Computed values

wurtzite Al0.67Sc0.33N with B on 12.5% of the cation sites, stress-free, one quasi-random Al26Sc16B6N48 cell by r²SCAN+rVV10 (remark: this method missed its lab check) -> electromechanical coupling coefficient k_t² 17.5 %
gaseous HN3, name: hydrazoic acid by ωB97X-D3(BJ) -> shortest nitrogen–nitrogen bond length 1.120 Å, greatest internuclear distance between two N atoms bonded to each other 1.237 Å, N–H bond length 1.018 Å